SiCl adsorbed on Si-terminated tetragonal WSi2(112) precovered with 12.1 O per nm², 1.24 nm² cell; optB88-vdW//rev-vdW-DF2 (remark: the same calculation in rev-vdW-DF2 missed its lab check on clean surfaces; the surface itself rearranges; the layer rearranges into a higher form than its reference, and a lower one may exist; an adsorbed state may be short-lived; may include a further rebuilding of the surface); E_form (ref. SiH₄(g), HCl(g), H₂(g)) -0.35 eV; ΔE_ads relative to the clean surface (positive = weaker adsorption) 0.73 eV
CH₃NC at Ni-terminated Ni₂Si(100) (δ phase, b < a < c axis convention) precovered by 15.3 Si per nm², in-plane cell area 1.05 nm²; rev-vdW-DF2 (remark: this method missed its lab check on clean surfaces); E_form (ref. CH₄(g), NH₃(g), H₂(g)) 2.71 eV; ΔE_ads relative to the clean surface (positive = weaker adsorption) 0.28 eV
COOH adsorbate on Ni₂Al₃(101̄1), Al-terminated; rev-vdW-DF2 (remark: this method missed its lab check); E_form (ref. H₂O(g), CH₄(g), H₂(g)) 0.50 eV
interstitial O near SiO₂ on the (0001) and (000-1) faces of 4H-SiC, 3.9 Å into the amorphous SiO2 from interface 2, the C face, (000-1), of 4H-SiC against SiO2, bonded to 2 Si at charge 0, bonded to 2 Si at charge -2, Fermi level at the VBM of 4H-SiC, against O2 molecules; HISS (remark: one site in one model; includes a wider rearrangement of the stack; its rebonding leaves an atom further out short of a bond; the defect moves or rebonds away from this site; not converged with the cell's size; its depth differs with its charge; not checked against measurements); formation energy for a defect charge of -2 3.04 eV
CHOH adsorbed on Rh(211) precovered with 1.7 (EtCp) per nm², 1.78 nm² cell; optB88-vdW//rev-vdW-DF2 (remark: the same calculation in rev-vdW-DF2 missed its lab check on clean surfaces); E_form (ref. CH₄(g), H₂O(g), H₂(g)) 0.67 eV
Cu(CF2C(O)CHC(CF3)O)(hfac) adsorbed on Al/Cu-terminated η2-CuAl(001) (axes b < c < a), hfac: hexafluoroacetylacetonate; optB88-vdW//rev-vdW-DF2 (remark: the same calculation in rev-vdW-DF2 missed its lab check; some starts fell apart, so it may be short-lived); E_f [Cu(s)/H₂O(g)/CH₄(g)/HF(g)/H₂(g) references] 13.86 eV
As on Ga's site near the interface of pseudomorphic In0.5Ga0.5As on InP(001), 2.3 Å into the In0.5Ga0.5As from interface 1, at a site bonded to 4 As, Fermi level at the VBM of In0.5Ga0.5As, against grey As and α-Ga; HSE06 (remark: one site in one model; a hybrid's energy for a metal is a doubtful reference; not checked against measurements); formation energy for a defect charge of +2 1.66 eV; formation energy for a defect charge of +1 1.83 eV; formation energy for a defect charge of 0 2.29 eV
F interstitial in 2:3:1 (In:Ga:Zn) amorphous In-Ga-Zn oxide, site where it relaxes to a fluoride ion in charge state -1, F coordinated to two Ga atoms at 1.99 and 1.99 Å, EF at the CBM, relative to ½F₂; DD-PBE0 (remark: a learned potential made the glass; not checked against measurements; one site in one model; may include the glass's own relaxation); energy of formation for charge state -1 -3.61 eV
N replacing O near the interface of an amorphous Al₂O₃ layer on amorphous InGaZn₄O₇, 1.0 Å into the amorphous InGaZn4O7 from interface 1, at a site bonded to 1 Al + 2 Ga + 1 Zn, Fermi level at the VBM of amorphous InGaZn4O7, against N2 molecules and O2 molecules; HSE06 (remark: one site in one model; not checked against measurements); formation energy for a defect charge of 0 4.40 eV; formation energy for a defect charge of -1 5.65 eV
Pt(CH2)(CH3)(cod) adsorbed on Pt(111), cod: 1,5-cyclooctadiene; r2SCAN+rVV10//rev-vdW-DF2 (remark: the same calculation in rev-vdW-DF2 missed its lab check; an adsorbate's ring lies on the surface, and has nearly left its metal); formation energy relative to Pt(s), CH₄(g) and H₂(g) 8.60 eV
cyclo[C(CH3)(NCH3)N(CH3)SiH] adsorbed on Ni/Si-terminated NiSi(010) (axes b < a < c); optB88-vdW//rev-vdW-DF2 (remark: the same calculation in rev-vdW-DF2 missed its lab check; some starts fell apart, so it may be short-lived); energy of formation from CH₄(g), NH₃(g), SiH₄(g) and H₂(g) 2.54 eV
interstitial F in amorphous Ga-Zn-O with an Ga/Zn atomic ratio of 2/1, site where it relaxes to a fluoride ion in charge state -1, F coordinated to two Zn atoms at 1.87 and 2.02 Å, EF at the CBM, relative to ½F₂; r²SCAN (remark: a learned potential made the glass; not checked against measurements; one site in one model; includes a lasting rearrangement of the glass); energy of formation for charge state -1 -4.28 eV